PBEsol ΔSCF on r2SCAN+rVV10 geometries run on bare (0001)-oriented ruthenium surface, W atom (in F4W; bonded to 4 F, and to Ru of the surface) of the adsorbed product of the step WF5* → WF4* + F* (earlier: WF6 dissociates at its bond to F), at a coverage of 0.99/nm² (remark: not checked against measurements; the product may have lower forms; less sure for a transition metal in a compound) finished: W 4f7/2 binding energy shift relative to W bonded to 6 F in gas-phase WF6, with the work function of the adsorbate-free surface added = -6.50 eV
rev-vdW-DF2 with spin-orbit coupling run on a parallel bilayer of MoS2 in AbA BcB stacking, sites lettered from the bottom, anions in capitals, doped by two symmetric gates, carriers at 300 K, atoms held fixed, steps are vacuum above minus below, each extrapolated to the plane midway between the outermost atoms (remark: the same calculation in r2SCAN+rVV10 missed its lab check) finished: Δφ (3×10¹³ holes/cm²) = -47.1 mV, Δφ (1×10¹³ holes/cm²) = -57.0 mV, Δφ (0.3×10¹³ holes/cm²) = -61.0 mV, potential step at charge neutrality = -62.8 mV, potential step at an n-type carrier density of 0.3×10¹³ cm⁻² = -55.8 mV, potential step at an n-type carrier density of 1×10¹³ cm⁻² = -43.2 mV
transition-state theory on HSE06-D3(BJ)//r2SCAN+rVV10 run on amorphous HfO2 with 6.7 OH/nm², bis(cyclopentadienyl)dimethylhafnium adsorbed on a full inhibitor layer of acetic acid (bound by AcOH + OH* → C2H3O2* + H2O; 6.7 per nm²), 1.19 nm² periodic slab, gas held at 10 Pa (remark: not checked against measurements; one patch of a glass that a learned potential made; with estimated vibrations) finished: log10 of the equilibrium site occupancy (fraction of sites) by the intact molecule at 250 °C, neglecting reactions = -6.8
rev-vdW-DF2 run on one Pt atom filling a monovacancy 3.8 Å beneath the Ir(100) surface (remark: this method missed its lab check on pure metals; the real surface reconstructs, unlike this one) finished: substitutional formation energy E_form (Pt supplied by solid platinum, Ir removed to solid iridium) = 0.17 eV